Calculated properties

crystal; theory; remark; result
L12 Ni₃Pd; GGA-PBEsol; -; "mixing energy relative to Ni and Pd in the Fm3̄m structure 35.35 meV per atom; isotropic Poisson ratio (VRH) 0.305; v_L (polycrystal) 5.864 km s⁻¹; transverse elastic wave velocity in the polycrystal 3.105 km s⁻¹; Debye temperature from elastic constants 457.2 K"
L10 NiPd; GGA-PBEsol; doubtful: the cell and its end members may not have kept one structure; mixing energy relative to Ni and Pd in the Fm3̄m structure 38.84 meV per atom